DFT results

HSE06+D3(BJ) run on Hf3Te2 (I4/mmm), V substituting for Hf (10-fold site), 1 in 15 finished: N(E) within ~0.4 eV of E_F = 0.348 states/eV per atom
r²SCAN run on Y6MnAs2 (P31m), zinc atom occupying an arsenic lattice site, 1 in every 6 substituted finished: N(E) within ~0.4 eV of E_F = 0.586 states/eV per atom, spin polarisation in the vicinity of the Fermi level = 24.14 %, total spin magnetic moment of the cell = 1.948 Bohr magnetons, maximum spin magnetic moment on a single atom = 3.873 Bohr magnetons
DFT-LDA run on Sn3Ge5 (P-43m), C substituting for Sn, 16.7% C finished: N(E) within ~0.4 eV of E_F = 0.198 states/eV per atom
GGA-PBEsol run on Heusler NbCo2Al, vanadium atom occupying a niobium lattice site, 1 in every 8 substituted finished: N(E) within ~0.4 eV of E_F = 0.541 states/eV per atom, spin polarisation in the vicinity of the Fermi level = 21.18 %, total spin magnetic moment of the cell = 15.95 Bohr magnetons, maximum spin magnetic moment on a single atom = 1.001 Bohr magnetons
GGA-PBEsol run on YZn4Ga (Cmmm) finished: N(E) within ~0.4 eV of E_F = 0.294 states/eV per atom
r²SCAN run on Co2AgAl4 (R3m) finished: N(E) within ~0.4 eV of E_F = 0.452 states/eV per atom, spin polarisation in the vicinity of the Fermi level = -29.99 %, maximum spin magnetic moment on a single atom = 1.557 Bohr magnetons
HSEsol run on Co2AlGa (Fm-3m) finished: N(E) within ~0.4 eV of E_F = 0.278 states/eV per atom
GAM run on BaCu2Si (R-3m) finished: N(E) within ~0.4 eV of E_F = 0.441 states/eV per atom
TM run on AgCu3Al12 (Fmmm), gold atom occupying a copper lattice site (next to 4 Ag and 8 Al), 1 in every 6 substituted finished: N(E) within ~0.4 eV of E_F = 0.296 states/eV per atom
vdW-DF-cx run on Ti9In2GaN3 (P-3m1) finished: N(E) within ~0.4 eV of E_F = 1.073 states/eV per atom
HSE06+D3(BJ) run on Hf2SnS5Te (P3m1) finished: N(E) within ~0.4 eV of E_F = 0.094 states/eV per atom
GGA-PBEsol run on PtAu4 (I4/m) finished: N(E) within ~0.4 eV of E_F = 0.359 states/eV per atom
r2SCAN+SOC run on TiCo2Pt (P4/mmm) (remark: doubtful: a missing or small moment may come from starting with too little spin, or none) finished: N(E) within ~0.4 eV of E_F = 0.806 states/eV per atom
r2SCAN+D3(BJ)-ATM run on Ti3V3C5N (P4/mmm), oxygen atom occupying a carbon lattice site (site 3 of 3), 1 in every 20 substituted (remark: doubtful: the cells may be in different spin or electronic states, so their differences needn't come from the stated change) finished: N(E) within ~0.4 eV of E_F = 0.410 states/eV per atom, spin polarisation in the vicinity of the Fermi level = 11.96 %, total spin magnetic moment of the cell = 2.919 Bohr magnetons, maximum spin magnetic moment on a single atom = 1.244 Bohr magnetons
GGA-PBEsol run on MgMnAu2 (P4/mmm), Ag substituting for Mg, 1 in 8 finished: N(E) within ~0.4 eV of E_F = 0.424 states/eV per atom, spin polarisation in the vicinity of the Fermi level = -29.71 %, total spin magnetic moment of the cell = 32.62 Bohr magnetons, maximum spin magnetic moment on a single atom = 3.963 Bohr magnetons
GGA-PBEsol run on Ta2Mo4C3 (C2/m), neutral carbon vacancy (next to 2 Mo and 4 Ta), supercell size: 27 atoms finished: N(E) within ~0.4 eV of E_F = 0.533 states/eV per atom